DFT (PBEsol) gives CsRbK4Cl6 in C2/m, #12 (in the CsRbK4Br6 lattice) a calculated bandgap of 4.59 eV.